First-principles data

Task: estimate the DFT (r2SCAN) result for Sb_Te (next to 2 Cd, 1 Mg and 1 Zn) in orthorhombic magnesium cadmium zinc telluride MgCd2ZnTe4 [Amm2, orthorhombic] (substitution level 1/16).
Answer: lattice constant a 4.531 Å, length of lattice vector b 9.064 Å, unit-cell parameter c 12.90 Å, average nearest-neighbor distance at the 4-coordinate dopant site 2.735 Å and change in cell volume per atom -0.064 %

Q: What does HSE06@PBE give for Bi substituting for Mo (next to 4 S and 2 Se) in a sheet of MoSSe (8.33% Bi)?
A: The electron affinity χ is 4.81 eV.

Task: estimate the DFT-PBEsol result for hexagonal potassium magnesium arsenide KMgAs [P6_3mc, hexagonal].
Answer: lattice constant a 4.470 Å, unit-cell parameter c 11.23 Å, volumetric mass density 2.365 g/cc, mean nearest-neighbor separation 2.857 Å and minimum atomic pair distance r_min 2.596 Å

Task: estimate the Stillinger-Weber (force field) result for Hg4Se3S [P-43m].
Answer: average volume per atom 27.4 Å³/atom

Task: estimate the DFT-PBEsol result for Si substituting for Ga in In2AlGaAsSb3 [Amm2] (1 in 4).
Answer: computed HOMO-LUMO gap 0.000 eV

Q: What does DFT (LDA) give for orthorhombic Ga3PAs2 (010) [Imm2, orthorhombic] (12.0 Å slab)?
A: The electron affinity χ is 4.26 eV.

Q: What does DFT-PBE give for CuPt-ordered GaInAs2?
A: The average volume per atom is 26.7 Å³/atom.

Q: What does PBE+D3(BJ) give for a 2D sheet of monoclinic hafnium zirconium sulfide HfZrS6 [Pm, monoclinic] (1-layer)?
A: The computed VBM–CBM gap is 1.04 eV.

Q: What does DFT-PBEsol give for In_Sb^× (site 3 of 5) in monoclinic Al4In4As3Sb5 [Cm, monoclinic] (48-atom simulation cell, with respect to the elemental phases)?
A: The E_form is 2.20 eV.

Task: estimate the DFT (LDA) result for rhombohedral indium aluminum gallium sulfide In2AlGaS6 [R3, rhombohedral].
Answer: average volume per atom 19.3 Å³/atom

Task: estimate the DFT (r2SCAN) result for O_i^× in cubic gadolinium oxide Gd2O3 [Ia-3, cubic] (Gd-rich case, periodic cell with 40 atoms) (remark: doubtful: it includes the strain energy of another functional's geometry).
Answer: E_form 7.42 eV

Task: estimate the PW91 result for CuPt-ordered Ga2PAs (11-20) (5.9 Å slab) (remark: doubtful: it includes the strain energy of another functional's geometry).
Answer: surface energy 0.72 J/m^2

Task: estimate the PBE+D3(BJ) result for Zn_In (next to 1 Ga and 3 Se) in trigonal Ga2In2SSe3 [P3m1, trigonal] (substitution level 1/8) (remark: doubtful).
Answer: substitutional energy 0.51 eV

Task: estimate the revPBE result for V_Zn^× in tetragonal magnesium zinc oxide MgZnO2 [P-4m2, tetragonal] (32-atom host supercell).
Answer: total magnetization of the cell 2 μ_B and maximum local spin moment 0.351 μ_B

Q: What does hybrid DFT (HSE06) give for trigonal Cd2STe (11-20) [P3m1, trigonal] (8.7 Å slab)?
A: The electron affinity χ is 3.64 eV.

Task: estimate the DFT (r2SCAN) result for Zr_Ga in α-Ga2O3 (doped with 25% zirconium).
Answer: lattice constant a 5.168 Å, unit-cell parameter c 14.61 Å, average nearest-neighbor distance at the 6-coordinate dopant site 2.146 Å and change in cell volume per atom 15.94 %